AlInNSb [R3m]; DFT (LDA); D(E) averaged from about 0.2 eV below to about 0.2 eV above E_F 0.409 states/eV per atom
MoN [P63/mmc], +2.4% biaxial strain in the (10-10) plane, other dimensions held; DFT-r2SCAN; lowest q = 0 optical phonon frequency ν_opt (minus sign if imaginary) 94.52 cm⁻¹
Pb3S2Se4Sn3 [P-3m1]; PET-OMAD-S (machine-learned potential); lowest q = 0 optical phonon frequency ν_opt (minus sign if imaginary) 28.61 cm⁻¹
Bi2Mg2Sr [I4/mmm], biaxial ε_∥ = -1%, (001) plane; GW (G0W0@r2SCAN); calculated lowest direct bandgap 0.872 eV